Relaxed structures from a DFT study of SiHCl3 adsorbed on Si(110), with one H on each top Si atom

They can include metastable forms and reference structures, such as a clean host or a free molecule. Learned potentials proposed many of the starting structures, and made any amorphous part.

A slab (Cl3H25Si61), relaxed in r2SCAN+rVV10 with the first 24 atoms held:
89
Lattice="11.531 0 0 0 10.8715 0 0 0 31" pbc="T T F"
H 0 0.874 5
H 3.844 0.874 5
H 7.687 0.874 5
H 1.922 3.203 5
H 5.766 3.203 5
H 9.609 3.203 5
H 0 6.309 5
H 3.844 6.309 5
H 7.687 6.309 5
H 1.922 8.639 5
H 5.766 8.639 5
H 9.609 8.639 5
Si 0 0 6.214
Si 3.844 0 6.214
Si 7.687 0 6.214
Si 1.922 4.077 6.214
Si 5.766 4.077 6.214
Si 9.609 4.077 6.214
Si 0 5.436 6.214
Si 3.844 5.436 6.214
Si 7.687 5.436 6.214
Si 1.922 9.513 6.214
Si 5.766 9.513 6.214
Si 9.609 9.513 6.214
Si 0 1.36 8.124
Si 3.844 1.359 8.13
Si 7.688 1.359 8.13
Si 1.922 2.718 8.128
Si 5.766 2.718 8.13
Si 9.609 2.718 8.128
Si 0 6.795 8.13
Si 3.844 6.795 8.128
Si 7.687 6.795 8.128
Si 1.922 8.153 8.129
Si 5.766 8.154 8.128
Si 9.609 8.153 8.129
Si 1.923 4.08 10.045
Si 5.766 4.079 10.049
Si 9.609 4.08 10.045
Si 3.844 5.439 10.048
Si 7.688 5.439 10.049
Si 5.766 9.511 10.048
Si 0 10.868 10.036
Si 3.843 10.869 10.048
Si 7.688 10.869 10.048
Si 0 5.439 10.053
Si 1.921 9.509 10.05
Si 9.61 9.509 10.05
Si 0 1.36 11.945
Si 3.844 1.358 11.965
Si 7.687 1.358 11.965
Si 1.923 2.717 11.958
Si 5.766 2.718 11.967
Si 9.608 2.717 11.959
Si 0 6.789 11.983
Si 3.842 6.797 11.971
Si 7.689 6.797 11.971
Si 1.919 8.156 11.978
Si 5.766 8.154 11.97
Si 9.612 8.156 11.978
Si 0 0.009 13.86
Si 1.927 4.071 13.876
Si 5.766 4.084 13.878
Si 9.604 4.071 13.877
Si 0 5.408 13.892
Si 3.842 5.424 13.877
Si 7.689 5.423 13.877
Si 1.919 9.534 13.886
Si 5.766 9.523 13.878
Si 9.612 9.534 13.886
Si 3.846 10.869 13.881
Si 7.685 10.869 13.88
H 0 0.928 15.035
H 3.855 0.876 15.09
H 7.675 0.877 15.089
H 1.949 3.182 15.076
H 5.766 3.21 15.092
H 9.584 3.182 15.077
H 0 6.277 15.109
H 3.838 6.294 15.093
H 7.694 6.294 15.094
H 1.909 8.662 15.101
H 5.766 8.651 15.093
H 9.622 8.663 15.102
Cl 1.65 0.499 17.607
Cl 9.854 0.533 17.603
Cl 0.014 3.39 17.568
Si 11.527 1.48 18.259
H 11.525 1.498 19.725

A slab (Cl3H25Si61), relaxed in r2SCAN+rVV10 with the first 24 atoms held:
89
Lattice="11.531 0 0 0 10.8715 0 0 0 31" pbc="T T F"
H 0 0.874 5
H 3.844 0.874 5
H 7.687 0.874 5
H 1.922 3.203 5
H 5.766 3.203 5
H 9.609 3.203 5
H 0 6.309 5
H 3.844 6.309 5
H 7.687 6.309 5
H 1.922 8.639 5
H 5.766 8.639 5
H 9.609 8.639 5
Si 0 0 6.214
Si 3.844 0 6.214
Si 7.687 0 6.214
Si 1.922 4.077 6.214
Si 5.766 4.077 6.214
Si 9.609 4.077 6.214
Si 0 5.436 6.214
Si 3.844 5.436 6.214
Si 7.687 5.436 6.214
Si 1.922 9.513 6.214
Si 5.766 9.513 6.214
Si 9.609 9.513 6.214
Si 0 1.359 8.129
Si 3.844 1.359 8.129
Si 7.687 1.361 8.125
Si 1.922 2.719 8.129
Si 5.765 2.719 8.129
Si 9.61 2.719 8.129
Si 0 6.795 8.129
Si 3.844 6.795 8.129
Si 7.687 6.795 8.129
Si 1.922 8.154 8.129
Si 5.765 8.153 8.128
Si 9.61 8.153 8.128
Si 0 0 10.048
Si 3.844 0 10.048
Si 1.922 4.078 10.049
Si 5.766 4.078 10.049
Si 9.609 4.078 10.049
Si 0 5.437 10.049
Si 3.844 5.437 10.049
Si 7.687 5.437 10.049
Si 1.922 9.512 10.049
Si 5.765 9.512 10.046
Si 9.61 9.512 10.046
Si 7.687 10.87 10.039
Si 0 1.358 11.968
Si 3.844 1.358 11.968
Si 7.687 1.355 11.956
Si 1.922 2.718 11.968
Si 5.767 2.716 11.967
Si 9.608 2.716 11.967
Si 3.845 6.796 11.97
Si 7.687 6.797 11.969
Si 11.53 6.795 11.97
Si 1.922 8.154 11.971
Si 5.766 8.158 11.969
Si 9.609 8.158 11.969
Si 1.922 4.086 13.879
Si 5.767 4.081 13.88
Si 9.607 4.081 13.88
Si 3.846 5.426 13.879
Si 7.687 5.426 13.878
Si 11.529 5.426 13.879
Si 1.922 9.522 13.881
Si 5.765 9.524 13.882
Si 9.61 9.524 13.882
Si 0 10.865 13.881
Si 3.843 10.865 13.881
Si 7.688 10.867 13.869
H 0.005 0.872 15.091
H 3.839 0.872 15.091
H 7.688 0.901 15.054
H 1.922 3.212 15.093
H 5.769 3.207 15.093
H 9.605 3.207 15.093
H 3.848 6.298 15.094
H 7.687 6.301 15.091
H 11.527 6.298 15.094
H 1.922 8.649 15.095
H 5.763 8.642 15.088
H 9.612 8.641 15.088
Cl 6.025 0.169 17.586
Cl 9.354 0.171 17.588
Cl 7.692 8.174 17.614
Si 7.69 10.095 18.267
H 7.688 10.114 19.733

A slab (Cl3H25Si61), relaxed in r2SCAN+rVV10 with the first 24 atoms held:
89
Lattice="11.531 0 0 0 10.8715 0 0 0 31" pbc="T T F"
H 0 0.874 5
H 3.844 0.874 5
H 7.687 0.874 5
H 1.922 3.203 5
H 5.766 3.203 5
H 9.609 3.203 5
H 0 6.309 5
H 3.844 6.309 5
H 7.687 6.309 5
H 1.922 8.639 5
H 5.766 8.639 5
H 9.609 8.639 5
Si 0 0 6.214
Si 3.844 0 6.214
Si 7.687 0 6.214
Si 1.922 4.077 6.214
Si 5.766 4.077 6.214
Si 9.609 4.077 6.214
Si 0 5.436 6.214
Si 3.844 5.436 6.214
Si 7.687 5.436 6.214
Si 1.922 9.513 6.214
Si 5.766 9.513 6.214
Si 9.609 9.513 6.214
Si 0 1.359 8.128
Si 3.844 1.359 8.128
Si 7.687 1.359 8.13
Si 1.922 2.717 8.124
Si 5.765 2.718 8.13
Si 9.609 2.718 8.129
Si -0.001 6.796 8.129
Si 3.844 6.796 8.129
Si 7.687 6.795 8.128
Si 1.922 8.154 8.13
Si 5.766 8.153 8.128
Si 9.608 8.153 8.128
Si 1.921 4.08 10.037
Si 5.765 4.08 10.048
Si 9.609 4.08 10.048
Si 7.687 5.438 10.048
Si 5.765 9.51 10.049
Si 9.609 9.509 10.049
Si -0.001 10.868 10.045
Si 3.844 10.868 10.045
Si 7.687 10.869 10.049
Si 0 5.439 10.051
Si 3.842 5.439 10.051
Si 1.921 9.51 10.053
Si 1.921 2.716 11.946
Si 3.844 1.359 11.959
Si 7.687 1.359 11.967
Si 11.53 1.36 11.959
Si 5.765 2.718 11.965
Si 9.608 2.718 11.965
Si 0.002 6.792 11.979
Si 3.841 6.793 11.979
Si 7.687 6.795 11.97
Si 1.921 8.159 11.983
Si 5.763 8.152 11.972
Si 9.611 8.152 11.972
Si 3.847 0.006 13.878
Si 11.526 0.006 13.877
Si 1.921 4.068 13.86
Si 5.767 4.08 13.88
Si 9.606 4.079 13.88
Si 0.002 5.414 13.886
Si 3.84 5.415 13.886
Si 7.687 5.425 13.879
Si 1.921 9.54 13.892
Si 5.763 9.525 13.878
Si 9.611 9.525 13.878
Si 7.687 10.865 13.879
H 1.922 3.152 15.037
H 3.866 0.895 15.079
H 7.687 0.867 15.092
H 11.506 0.896 15.077
H 5.775 3.201 15.09
H 9.597 3.2 15.089
H 0.012 6.282 15.104
H 3.83 6.283 15.104
H 7.687 6.297 15.093
H 1.921 8.669 15.109
H 5.759 8.655 15.094
H 9.615 8.655 15.094
Cl 1.906 0.466 17.575
Cl 0.238 3.341 17.59
Cl 3.563 3.344 17.614
Si 1.896 2.379 18.26
H 1.886 2.365 19.726

A slab (Cl3H25Si61), relaxed in r2SCAN+rVV10 with the first 24 atoms held:
89
Lattice="11.531 0 0 0 10.8715 0 0 0 31" pbc="T T F"
H 0 0.874 5
H 3.844 0.874 5
H 7.687 0.874 5
H 1.922 3.203 5
H 5.766 3.203 5
H 9.609 3.203 5
H 0 6.309 5
H 3.844 6.309 5
H 7.687 6.309 5
H 1.922 8.639 5
H 5.766 8.639 5
H 9.609 8.639 5
Si 0 0 6.214
Si 3.844 0 6.214
Si 7.687 0 6.214
Si 1.922 4.077 6.214
Si 5.766 4.077 6.214
Si 9.609 4.077 6.214
Si 0 5.436 6.214
Si 3.844 5.436 6.214
Si 7.687 5.436 6.214
Si 1.922 9.513 6.214
Si 5.766 9.513 6.214
Si 9.609 9.513 6.214
Si 0 1.359 8.129
Si 3.844 1.359 8.129
Si 7.688 1.359 8.129
Si 1.922 2.718 8.129
Si 5.766 2.717 8.128
Si 9.61 2.717 8.128
Si 0 6.795 8.129
Si 3.844 6.795 8.129
Si 7.688 6.796 8.127
Si 1.922 8.154 8.129
Si 5.766 8.154 8.129
Si 9.609 8.154 8.129
Si 0 0 10.049
Si 3.845 0 10.049
Si 1.922 4.077 10.049
Si 5.766 4.077 10.046
Si 9.61 4.077 10.046
Si 0.001 5.436 10.047
Si 3.844 5.436 10.047
Si 7.688 5.434 10.043
Si 1.922 9.514 10.048
Si 5.767 9.513 10.049
Si 9.609 9.513 10.049
Si 7.688 0.002 10.05
Si 0 1.359 11.968
Si 3.845 1.359 11.969
Si 7.688 1.362 11.97
Si 1.923 2.718 11.969
Si 5.765 2.721 11.968
Si 9.611 2.721 11.967
Si 0.001 6.796 11.966
Si 3.844 6.796 11.966
Si 7.688 6.788 11.963
Si 1.923 8.155 11.967
Si 5.768 8.152 11.968
Si 9.608 8.152 11.968
Si 1.923 4.087 13.879
Si 5.761 4.086 13.881
Si 9.616 4.085 13.88
Si 0.003 5.432 13.878
Si 3.843 5.432 13.878
Si 7.689 5.42 13.874
Si 1.923 9.521 13.878
Si 5.768 9.518 13.88
Si 9.608 9.518 13.88
Si -0.001 10.862 13.879
Si 3.846 10.861 13.879
Si 7.688 10.864 13.881
H 3.846 0.863 15.093
H 7.688 0.867 15.095
H 11.53 0.863 15.093
H 1.923 3.215 15.094
H 5.748 3.202 15.085
H 9.629 3.201 15.083
H 0.006 6.309 15.089
H 3.838 6.31 15.088
H 7.689 6.32 15.064
H 1.922 8.646 15.091
H 5.77 8.643 15.093
H 9.607 8.643 15.093
Cl 7.705 3.615 17.557
Cl 6.014 6.465 17.64
Cl 9.343 6.496 17.66
Si 7.684 5.508 18.29
H 7.675 5.463 19.755
